Computed values

1. monoclinic C14H18O3 (P2_1, monoclinic): r2SCAN+rVV10 d_NN(C–H) 1.08 Å, d_NN(C–O) 1.22 Å, nearest-neighbour C–C distance 1.38 Å